| formula | space group | system | functional | remark | result |
|---|---|---|---|---|---|
| amorphous indium gallium oxide with an atomic In:Ga ratio of 3:1 | - | O atom (bonded to 2 In and 1 Ga; 2.78 Å from the defect) at interstitial H (charge +1; as a hydroxyl; nearest metals In at 2.4 Å, Ga at 2.6 Å, In at 2.7 Å, In at 2.9 Å and Ga at 3.2 Å) | HSE06 on r²SCAN geometries | such values missed their lab check; a learned potential made the glass | quadrupole coupling C_Q of ¹⁷O 5.31 MHz |
| monoclinic HfO2 | P21/c | Mg on Hf's site, net spin 1 μB at charge -1 and 0 μB at charge -2 | DFT-HSE06 | one charge is never the lowest (negative U); such energies were too low in their lab check | vertical emission energy if radiative (electron capture at charge -1) 3.27 eV |
| perfect crystal of bcc Mo | - | pulled normal to (321) at 0 K with the lateral lattice held and no shear, in its smallest cell, which allows no slip, tension positive | DFT-r2SCAN | - | normal stress (at 33.75% strain) 44.5 GPa; normal stress (at 34.5% strain) 44.5 GPa; normal stress (at 36% strain) 44.4 GPa; normal stress (at 39% strain) 43.9 GPa; normal stress (at 42% strain) 43.2 GPa |
| In-Ga-Zn oxide (amorphous, 1:1:4 metal atomic ratio) | - | O atom (bonded to 1 In, 1 Ga and 1 Zn; 3.04 Å from the defect) at an O vacancy (charge +2; the missing O was bonded to 1 In, 1 Ga and 1 Zn; nearest metals In at 2.2 Å, Zn at 2.3 Å, Ga at 2.8 Å, Zn at 3.1 Å and Zn at 3.4 Å) | DFT-r2SCAN | such values missed their lab check; a learned potential made the glass | quadrupole coupling C_Q of ¹⁷O 4.56 MHz; field-gradient asymmetry η 0.51 |
| NH₂/NH-terminated amorphous Si₃N₄ (4.3 NH₂/nm², 4.3 NH/nm²) | - | reaction [C2H3O2]* + Hf(OtBu)4 → OtBu* + [C2H3O2]Hf(OtBu)3 (Hf(OtBu)4 = tetrakis(tert-butoxo)hafnium) at a full inhibitor layer of acetic acid (bound by AcOH + NH2* → C2H3O2* + NH3; 4.3 per nm²), less one molecule per cell,, 1.16 nm² cell | HSE06-D3(BJ)//r²SCAN+rVV10 | not checked against measurements; an unconfirmed saddle; crowded by its periodic images; its edge-sharing tetrahedra may be unusually reactive; one patch of a glass that a learned potential made; the slab has a lower form | activation barrier (from the adsorbed state) 3.43 eV |
| [Ni(C₆H₄N₃)(H₂O)₅]+ in aqueous media | - | octahedral, triplet, ligand bound by 1 ring N; ligand, in any protonation state: benzotriazole | ωB97M-V/SMD//B3LYP-D4 with 12 explicit outer waters | - | total intrinsic atomic orbital charge on the outer waters 0.27 e |
| amorphous In-Ga-Zn oxide (In:Ga:Zn = 2:1:2) | - | O atom (bonded to 2 In, 1 Ga and 1 Zn at 1.87 to 2.26 Å), defect-free, quenched sample 3 | DFT-r2SCAN | such values missed their lab check; a learned potential made the glass | quadrupole coupling C_Q of ¹⁷O 2.98 MHz; field-gradient asymmetry η 0.85 |
| copper dialuminide | I4/mcm, No. 140 | Sb_Cu defect | RPBE + defect scattering theory | not checked against measurements | residual resistivity in the dilute limit (averaged over directions) 3.72 μΩ cm per at.% |
| gas-phase dissociation InH3(CO)⁺ (in loosely held pieces) → InH2(CO)⁺ + H | - | - | ωB97M-V//ωB97X-D3(BJ) | not checked against measurements | dissociation energy at 0 K 0.06 eV |
| gaseous SiF3(NHtBu) | - | name: (tert-butylamino)trifluorosilane | r²SCAN-D4//ωB97X-D3(BJ) | not checked against measurements; the ion is at best metastable; a dipole-bound anion wouldn't show in this basis | adiabatic electron affinity -0.66 eV |
| tungsten silicide | I4/mmm, No. 139 | nitrogen atoms inserted at random interstitial positions, 5.8 per 100 lattice sites | r²SCAN on PBEsol geometries | - | rough share of the projected density of states at the Fermi level (on W) 84 %; rough share of the projected density of states at the Fermi level (on Si) 13 %; rough share of the projected density of states at the Fermi level (on N) 3 % |
| aluminium antimonide | F4̄3m, No. 216 | Niᵢ defect, with the pure elements as reservoirs | r²SCAN+rVV10 with HSE06 band edges | a lower state may be missing; not checked against measurements | formation energy with Fermi level in mid gap 1.21 eV; most stable charge with Fermi level in mid gap 0.00 e |
| reaction Co(iPr-amd)2* → Co(CH3CH(CH2)NC(CH3)NCH(CH3)CH3)(iPr-amd)* + H* on Al/Co-terminated CoAl(110) | - | iPr-amd: N,N'-diisopropylacetamidinate | rev-vdW-DF2 | - | C-H distance in the transition state (breaking bond) 1.48 Å; magnitude of the transition state's imaginary frequency (rigid slab) 933 cm-1; net Bader charge on the adsorbate in the transition state -1.30 e; zero-point correction to the forward barrier -0.06 eV |
| the reaction SiBr3Cl* → SiBr2Cl* + Br* on Si-terminated TaSi2(10-12) | - | - | optB88-vdW//rev-vdW-DF2 | the same calculation in rev-vdW-DF2 missed its lab check | activation barrier from the adsorbed reactant 0.38 eV; energy of the transition state relative to the gas-phase reactant -0.25 eV |
| the gas-phase abstraction Ru(cymene)(tmm) + CH3 → Ru(cyclo[C(C(CH3)2)CHCHC(CH3)CHCH])(tmm) + CH4 | - | cymene: p-cymene, tmm: trimethylenemethane | transition-state theory with Eckart tunneling on ωB97M-V//ωB97X-D3(BJ) | not checked against measurements | log10 of the rate constant in cm³ molecule⁻¹ s⁻¹ (100 °C, high-pressure limit) -17.6; log10 of the rate constant in cm³ molecule⁻¹ s⁻¹ (200 °C, high-pressure limit) -16.8; log10 of the rate constant in cm³ molecule⁻¹ s⁻¹ (300 °C, high-pressure limit) -16.2; log10 of the rate constant in cm³ molecule⁻¹ s⁻¹ (400 °C, high-pressure limit) -15.7 |
| dissociation of adsorbed CH₂CHCHC into adsorbed CHCHCHC and H on Rh(211) | - | - | rev-vdW-DF2 | this method missed its lab check | activation barrier from the adsorbed reactant 0.59 eV |